First-principles data

## CdHgS2 (P3m1), (11-20) surface, 4.2 Å film
GLLB-SC results
computed band gap: 3.42 eV

## ZrSnSe4 (P-3m1)
r²SCAN+D3(BJ) results
lattice constant a: 3.809 Å
lattice constant c: 12.37 Å

## ordered W<sub>0.5</sub>Mo<sub>0.5</sub>Se<sub>2</sub> (P-3m1, No. 164), substitutional vanadium impurity at the molybdenum site, 1-in-6 replacement
PBE+D3(BJ) results
remark: doubtful
net spin moment of the cell: 0.469 μB
largest spin moment on one atom: 0.165 μB

## TiSiO<sub>4</sub>(010) surface (Cmmm, No. 65), film 9.5 angstroms in thickness
PBEsol results
computed band gap: 0.58 eV

## Al<sub>3</sub>NPSb(010) surface (Cm, No. 8), film 3.6 angstroms in thickness
PBEsol results
surface energy: 0.54 J/m2

## Na<sub>3</sub>I<sub>2</sub>Br(11-20) surface (P-6m2, No. 187), film 6.5 angstroms in thickness
PBEsol results
electron affinity: 2.38 eV

## wurtzite AlN (P63mc), (10-10) surface, 10.8 Å film
PBE results
mean distance to the nearest neighbour: 1.853 Å
distance between the film's outermost nuclei: 8.972 Å
shortest distance between two atoms: 1.779 Å

## In2Al3As5 (R3m)
PBEsol results
elastic constant C13: 35.73 GPa
elastic constant C33: 124.8 GPa
elastic constant C44: 29.21 GPa
Poisson's ratio (Hill average): 0.280
Vickers hardness (empirical estimate): 5.037 GPa
longitudinal speed of sound in a polycrystal: 4.894 km/s

## Ga<sub>3</sub>B<sub>2</sub>As<sub>4</sub>Sb(11-20) surface (R3m, No. 160), film 5.8 angstroms in thickness
MACE-MPA-0+D3(BJ) (machine-learned potential) results
surface energy: 0.53 J/m2

## B2 YIr(110) surface (Pm-3m, No. 221), film 19.1 angstroms in thickness
LDA results
work function: 3.51 eV

## Mo3CrN4 (P-6m2)
r2SCAN results
remark: doubtful
energy of formation: -0.46 eV/atom

## Mg<sub>2</sub>CdZnO<sub>4</sub>(010) surface (Cm, No. 8), film 5.1 angstroms in thickness
HSE06 results
ionization energy: 6.61 eV